{"compound": "rhombohedral YPdAl₄Ge₂", "space_group": "R-3m, No. 166", "method": "r2SCAN meta-GGA", "temperature coefficient of resistance (TCR) at room temperature [% per K]": 0.39, "resistivity ρ at T = 77 K [μΩ cm]": 2.2, "lowest 8 nm nanowire resistivity among the three axes at room temperature [μΩ cm]": 34, "current-weighted electron mean free path at room temperature [nm]": 17, "Drude scattering time τ at room temperature [fs]": 19, "Wiedemann–Franz electronic thermal conductivity at room temperature [W/mK]": 39}
{"compound": "Cu3Au-type MgPt₃", "method": "r2SCAN meta-GGA", "temperature coefficient of resistance (TCR) at room temperature [% per K]": 0.35, "resistivity ρ at T = 77 K [μΩ cm]": 2.5, "lowest 8 nm nanowire resistivity among the three axes at room temperature [μΩ cm]": 21, "current-weighted electron mean free path at room temperature [nm]": 6.4, "Drude scattering time τ at room temperature [fs]": 8.3, "Wiedemann–Franz electronic thermal conductivity at room temperature [W/mK]": 56}
{"compound": "orthorhombic YNiAl₃", "space_group": "Pnma, No. 62", "method": "r2SCAN meta-GGA", "temperature coefficient of resistance (TCR) at room temperature [% per K]": 0.38, "resistivity ρ at T = 77 K [μΩ cm]": 2.8, "lowest 8 nm nanowire resistivity among the three axes at room temperature [μΩ cm]": 21, "current-weighted electron mean free path at room temperature [nm]": 9.4, "Drude scattering time τ at room temperature [fs]": 16, "Wiedemann–Franz electronic thermal conductivity at room temperature [W/mK]": 32}
{"compound": "tetragonal BaCuAl₆", "space_group": "P4/mmm, No. 123", "method": "r2SCAN meta-GGA", "temperature coefficient of resistance (TCR) at room temperature [% per K]": 0.38, "resistivity ρ at T = 77 K [μΩ cm]": 2.3, "lowest 8 nm nanowire resistivity among the three axes at room temperature [μΩ cm]": 34, "current-weighted electron mean free path at room temperature [nm]": 12, "Drude scattering time τ at room temperature [fs]": 13, "Wiedemann–Franz electronic thermal conductivity at room temperature [W/mK]": 42}
{"compound": "Ba2CuAu", "space_group": "Pmc21", "method": "r2SCAN meta-GGA", "temperature coefficient of resistance (TCR) at room temperature [% per K]": 0.34, "resistivity ρ at T = 77 K [μΩ cm]": 16, "lowest 8 nm nanowire resistivity among the three axes at room temperature [μΩ cm]": 79, "current-weighted electron mean free path at room temperature [nm]": 5.1, "Drude scattering time τ at room temperature [fs]": 13, "Wiedemann–Franz electronic thermal conductivity at room temperature [W/mK]": 11}
{"compound": "La3MgIn2", "space_group": "P-3m1", "method": "r2SCAN meta-GGA", "temperature coefficient of resistance (TCR) at room temperature [% per K]": 0.34, "resistivity ρ at T = 77 K [μΩ cm]": 31, "lowest 8 nm nanowire resistivity among the three axes at room temperature [μΩ cm]": 180, "current-weighted electron mean free path at room temperature [nm]": 3.8, "Drude scattering time τ at room temperature [fs]": 8.0, "Wiedemann–Franz electronic thermal conductivity at room temperature [W/mK]": 5.3}
{"compound": "trigonal Hf₃C₂N", "space_group": "P-3m1, No. 164", "method": "PBEsol with spin–orbit coupling", "temperature coefficient of resistance (TCR) at room temperature [% per K]": 0.48, "resistivity ρ at T = 77 K [μΩ cm]": 0.89, "lowest 8 nm nanowire resistivity among the three axes at room temperature [μΩ cm]": 26, "current-weighted electron mean free path at room temperature [nm]": 16, "Drude scattering time τ at room temperature [fs]": 17, "Wiedemann–Franz electronic thermal conductivity at room temperature [W/mK]": 73}
{"compound": "cubic ordered Hf₀.₅Zr₀.₅Al₂", "space_group": "F-43m, No. 216", "method": "r2SCAN meta-GGA", "temperature coefficient of resistance (TCR) at room temperature [% per K]": 0.38, "resistivity ρ at T = 77 K [μΩ cm]": 3.9, "lowest 8 nm nanowire resistivity among the three axes at room temperature [μΩ cm]": 120, "current-weighted electron mean free path at room temperature [nm]": 32, "Drude scattering time τ at room temperature [fs]": 62, "Wiedemann–Franz electronic thermal conductivity at room temperature [W/mK]": 24}
{"compound": "WMo", "space_group": "Fd-3m", "method": "PBEsol with spin–orbit coupling", "temperature coefficient of resistance (TCR) at room temperature [% per K]": 0.38, "resistivity ρ at T = 77 K [μΩ cm]": 0.84, "lowest 8 nm nanowire resistivity among the three axes at room temperature [μΩ cm]": 19, "current-weighted electron mean free path at room temperature [nm]": 14, "Drude scattering time τ at room temperature [fs]": 14, "Wiedemann–Franz electronic thermal conductivity at room temperature [W/mK]": 100}
{"compound": "tetragonal ThPd₂Ge₂", "space_group": "I4/mmm, No. 139", "method": "PBEsol with spin–orbit coupling", "temperature coefficient of resistance (TCR) at room temperature [% per K]": 0.35, "resistivity ρ at T = 77 K [μΩ cm]": 4.7, "lowest 8 nm nanowire resistivity among the three axes at room temperature [μΩ cm]": 23, "current-weighted electron mean free path at room temperature [nm]": 6.3, "Drude scattering time τ at room temperature [fs]": 9.0, "Wiedemann–Franz electronic thermal conductivity at room temperature [W/mK]": 32}
{"compound": "tetragonal Pt₂PdIn", "space_group": "P4/mmm, No. 123", "method": "r2SCAN meta-GGA", "temperature coefficient of resistance (TCR) at room temperature [% per K]": 0.34, "resistivity ρ at T = 77 K [μΩ cm]": 3.9, "lowest 8 nm nanowire resistivity among the three axes at room temperature [μΩ cm]": 31, "current-weighted electron mean free path at room temperature [nm]": 6.4, "Drude scattering time τ at room temperature [fs]": 10, "Wiedemann–Franz electronic thermal conductivity at room temperature [W/mK]": 38}
{"compound": "rhombohedral Pt₃Te₂", "space_group": "R32, No. 155", "method": "r2SCAN meta-GGA", "temperature coefficient of resistance (TCR) at room temperature [% per K]": 0.35, "resistivity ρ at T = 77 K [μΩ cm]": 4.1, "lowest 8 nm nanowire resistivity among the three axes at room temperature [μΩ cm]": 46, "current-weighted electron mean free path at room temperature [nm]": 11, "Drude scattering time τ at room temperature [fs]": 16, "Wiedemann–Franz electronic thermal conductivity at room temperature [W/mK]": 35}
{"compound": "orthorhombic Ba₄PtGa₃", "space_group": "Pmm2, No. 25", "method": "PBEsol with spin–orbit coupling", "temperature coefficient of resistance (TCR) at room temperature [% per K]": 0.34, "resistivity ρ at T = 77 K [μΩ cm]": 45, "lowest 8 nm nanowire resistivity among the three axes at room temperature [μΩ cm]": 130, "current-weighted electron mean free path at room temperature [nm]": 1.5, "Drude scattering time τ at room temperature [fs]": 5.0, "Wiedemann–Franz electronic thermal conductivity at room temperature [W/mK]": 3.7}
{"compound": "ZrRe2", "space_group": "P63/mmc", "method": "PBEsol with spin–orbit coupling", "temperature coefficient of resistance (TCR) at room temperature [% per K]": 0.36, "resistivity ρ at T = 77 K [μΩ cm]": 16, "lowest 8 nm nanowire resistivity among the three axes at room temperature [μΩ cm]": 100, "current-weighted electron mean free path at room temperature [nm]": 1.6, "Drude scattering time τ at room temperature [fs]": 5.0, "Wiedemann–Franz electronic thermal conductivity at room temperature [W/mK]": 7.9}
{"compound": "ThRh2B2C", "space_group": "I4/mmm", "method": "r2SCAN meta-GGA", "temperature coefficient of resistance (TCR) at room temperature [% per K]": 0.41, "resistivity ρ at T = 77 K [μΩ cm]": 1.7, "lowest 8 nm nanowire resistivity among the three axes at room temperature [μΩ cm]": 28, "current-weighted electron mean free path at room temperature [nm]": 15, "Drude scattering time τ at room temperature [fs]": 19, "Wiedemann–Franz electronic thermal conductivity at room temperature [W/mK]": 55}
{"compound": "hexagonal Ni₂ZrSb", "space_group": "P6₃/mmc, No. 194", "method": "r2SCAN meta-GGA", "temperature coefficient of resistance (TCR) at room temperature [% per K]": 0.36, "resistivity ρ at T = 77 K [μΩ cm]": 9.4, "lowest 8 nm nanowire resistivity among the three axes at room temperature [μΩ cm]": 59, "current-weighted electron mean free path at room temperature [nm]": 4.0, "Drude scattering time τ at room temperature [fs]": 8.8, "Wiedemann–Franz electronic thermal conductivity at room temperature [W/mK]": 13}
{"compound": "Sn2Se3", "space_group": "P-3m1", "method": "PBEsol with spin–orbit coupling", "temperature coefficient of resistance (TCR) at room temperature [% per K]": 0.34, "resistivity ρ at T = 77 K [μΩ cm]": 15, "lowest 8 nm nanowire resistivity among the three axes at room temperature [μΩ cm]": 98, "current-weighted electron mean free path at room temperature [nm]": 4.0, "Drude scattering time τ at room temperature [fs]": 6.0, "Wiedemann–Franz electronic thermal conductivity at room temperature [W/mK]": 10}
{"compound": "trigonal BaLa₂Te₃", "space_group": "P-3m1, No. 164", "method": "PBEsol with spin–orbit coupling", "temperature coefficient of resistance (TCR) at room temperature [% per K]": 0.34, "resistivity ρ at T = 77 K [μΩ cm]": 8.4, "lowest 8 nm nanowire resistivity among the three axes at room temperature [μΩ cm]": 59, "current-weighted electron mean free path at room temperature [nm]": 7.4, "Drude scattering time τ at room temperature [fs]": 14, "Wiedemann–Franz electronic thermal conductivity at room temperature [W/mK]": 18}
{"compound": "hexagonal Re₃N", "space_group": "P-6m2, No. 187", "method": "PBEsol with spin–orbit coupling", "temperature coefficient of resistance (TCR) at room temperature [% per K]": 0.41, "resistivity ρ at T = 77 K [μΩ cm]": 1.6, "lowest 8 nm nanowire resistivity among the three axes at room temperature [μΩ cm]": 15, "current-weighted electron mean free path at room temperature [nm]": 6.5, "Drude scattering time τ at room temperature [fs]": 9.4, "Wiedemann–Franz electronic thermal conductivity at room temperature [W/mK]": 52}
{"compound": "Nb2Sn", "space_group": "I4/mmm", "method": "PBEsol with spin–orbit coupling", "temperature coefficient of resistance (TCR) at room temperature [% per K]": 0.37, "resistivity ρ at T = 77 K [μΩ cm]": 3.1, "lowest 8 nm nanowire resistivity among the three axes at room temperature [μΩ cm]": 31, "current-weighted electron mean free path at room temperature [nm]": 7.4, "Drude scattering time τ at room temperature [fs]": 13, "Wiedemann–Franz electronic thermal conductivity at room temperature [W/mK]": 32}
{"compound": "LaNi", "space_group": "Cmcm", "method": "r2SCAN meta-GGA", "temperature coefficient of resistance (TCR) at room temperature [% per K]": 0.34, "resistivity ρ at T = 77 K [μΩ cm]": 9.4, "lowest 8 nm nanowire resistivity among the three axes at room temperature [μΩ cm]": 38, "current-weighted electron mean free path at room temperature [nm]": 2.9, "Drude scattering time τ at room temperature [fs]": 5.6, "Wiedemann–Franz electronic thermal conductivity at room temperature [W/mK]": 17}
{"compound": "cubic Zr₄Rh₇Ge₆", "space_group": "Im-3m, No. 229", "method": "r2SCAN meta-GGA", "temperature coefficient of resistance (TCR) at room temperature [% per K]": 0.36, "resistivity ρ at T = 77 K [μΩ cm]": 14, "lowest 8 nm nanowire resistivity among the three axes at room temperature [μΩ cm]": 130, "current-weighted electron mean free path at room temperature [nm]": 4.0, "Drude scattering time τ at room temperature [fs]": 12, "Wiedemann–Franz electronic thermal conductivity at room temperature [W/mK]": 7.6}
{"compound": "LaAg2", "space_group": "Imma", "method": "r2SCAN meta-GGA", "temperature coefficient of resistance (TCR) at room temperature [% per K]": 0.34, "resistivity ρ at T = 77 K [μΩ cm]": 10, "lowest 8 nm nanowire resistivity among the three axes at room temperature [μΩ cm]": 49, "current-weighted electron mean free path at room temperature [nm]": 3.9, "Drude scattering time τ at room temperature [fs]": 7.1, "Wiedemann–Franz electronic thermal conductivity at room temperature [W/mK]": 16}
{"compound": "monoclinic Y₈Rh₅C₁₂", "space_group": "C2/m, No. 12", "method": "DFT (PBEsol)", "temperature coefficient of resistance (TCR) at room temperature [% per K]": 0.38, "resistivity ρ at T = 77 K [μΩ cm]": 17, "lowest 8 nm nanowire resistivity among the three axes at room temperature [μΩ cm]": 92, "current-weighted electron mean free path at room temperature [nm]": 4.3, "Drude scattering time τ at room temperature [fs]": 9.6, "Wiedemann–Franz electronic thermal conductivity at room temperature [W/mK]": 7.3}
{"compound": "white tin (elemental tin)", "method": "PBEsol with spin–orbit coupling", "temperature coefficient of resistance (TCR) at room temperature [% per K]": 0.34, "resistivity ρ at T = 77 K [μΩ cm]": 2.2, "lowest 8 nm nanowire resistivity among the three axes at room temperature [μΩ cm]": 13, "current-weighted electron mean free path at room temperature [nm]": 9.0, "Drude scattering time τ at room temperature [fs]": 5.9, "Wiedemann–Franz electronic thermal conductivity at room temperature [W/mK]": 72}
{"compound": "hexagonal Nb₄GaC₃", "space_group": "P6₃/mmc, No. 194", "method": "r2SCAN meta-GGA", "temperature coefficient of resistance (TCR) at room temperature [% per K]": 0.43, "resistivity ρ at T = 77 K [μΩ cm]": 3.6, "lowest 8 nm nanowire resistivity among the three axes at room temperature [μΩ cm]": 47, "current-weighted electron mean free path at room temperature [nm]": 5.7, "Drude scattering time τ at room temperature [fs]": 11, "Wiedemann–Franz electronic thermal conductivity at room temperature [W/mK]": 21}
{"compound": "orthorhombic molybdenum hemicarbide", "space_group": "Pbcn, No. 60", "method": "r2SCAN meta-GGA", "temperature coefficient of resistance (TCR) at room temperature [% per K]": 0.40, "resistivity ρ at T = 77 K [μΩ cm]": 4.2, "lowest 8 nm nanowire resistivity among the three axes at room temperature [μΩ cm]": 40, "current-weighted electron mean free path at room temperature [nm]": 3.5, "Drude scattering time τ at room temperature [fs]": 6.6, "Wiedemann–Franz electronic thermal conductivity at room temperature [W/mK]": 22}
{"compound": "rhombohedral Zr₂Al₄C₅", "space_group": "R-3m, No. 166", "method": "r2SCAN meta-GGA", "temperature coefficient of resistance (TCR) at room temperature [% per K]": 0.48, "resistivity ρ at T = 77 K [μΩ cm]": 4.1, "lowest 8 nm nanowire resistivity among the three axes at room temperature [μΩ cm]": 72, "current-weighted electron mean free path at room temperature [nm]": 7.8, "Drude scattering time τ at room temperature [fs]": 16, "Wiedemann–Franz electronic thermal conductivity at room temperature [W/mK]": 13}
{"compound": "face-centered tetragonal indium metal", "method": "r2SCAN meta-GGA", "temperature coefficient of resistance (TCR) at room temperature [% per K]": 0.34, "resistivity ρ at T = 77 K [μΩ cm]": 2.4, "lowest 8 nm nanowire resistivity among the three axes at room temperature [μΩ cm]": 18, "current-weighted electron mean free path at room temperature [nm]": 7.7, "Drude scattering time τ at room temperature [fs]": 4.3, "Wiedemann–Franz electronic thermal conductivity at room temperature [W/mK]": 72}
{"compound": "BaAu2", "space_group": "P6/mmm", "method": "PBEsol with spin–orbit coupling", "temperature coefficient of resistance (TCR) at room temperature [% per K]": 0.34, "resistivity ρ at T = 77 K [μΩ cm]": 4.6, "lowest 8 nm nanowire resistivity among the three axes at room temperature [μΩ cm]": 32, "current-weighted electron mean free path at room temperature [nm]": 12, "Drude scattering time τ at room temperature [fs]": 14, "Wiedemann–Franz electronic thermal conductivity at room temperature [W/mK]": 37}
{"compound": "hexagonal Ti₂AlN", "space_group": "P6₃/mmc, No. 194", "method": "r2SCAN meta-GGA", "temperature coefficient of resistance (TCR) at room temperature [% per K]": 0.46, "resistivity ρ at T = 77 K [μΩ cm]": 0.96, "lowest 8 nm nanowire resistivity among the three axes at room temperature [μΩ cm]": 29, "current-weighted electron mean free path at room temperature [nm]": 8.3, "Drude scattering time τ at room temperature [fs]": 18, "Wiedemann–Franz electronic thermal conductivity at room temperature [W/mK]": 41}
{"compound": "Hf4BiAsP2", "space_group": "P-6m2", "method": "PBEsol with spin–orbit coupling", "temperature coefficient of resistance (TCR) at room temperature [% per K]": 0.37, "resistivity ρ at T = 77 K [μΩ cm]": 7.2, "lowest 8 nm nanowire resistivity among the three axes at room temperature [μΩ cm]": 78, "current-weighted electron mean free path at room temperature [nm]": 15, "Drude scattering time τ at room temperature [fs]": 27, "Wiedemann–Franz electronic thermal conductivity at room temperature [W/mK]": 17}